Calculated properties

We ran PBEsol on In2BP3 [I-4m2] (-3.6% biaxial strain in the (001) plane) and found that its wavenumber of the lowest-lying optical phonon at the Brillouin zone centre (negative if imaginary) is 42.11 cm-1.